Simulation summary

reaction Ta(CH3)2* + H* → Ta(CH3)* + CH4* on Al-terminated Al3Ta(110) precovered with 17.9 Ta per nm², surface cell area 1.4 nm² by rev-vdW-DF2 (remark: the barrier may be too high, as the path starts above the reactants' lowest state; a lower path, on which other bonds change too, may exist; the barrier may be too low, as DFT didn't follow the whole path; DFT didn't follow the whole path) => Ta-C distance in the transition state (breaking bond) 2.39 Å, C-H distance in the transition state (forming bond) 1.48 Å, magnitude of the transition state's imaginary frequency (rigid slab) 1116 cm-1, net Bader charge on the adsorbate in the transition state -0.48 e, zero-point correction to the forward barrier 0.00 eV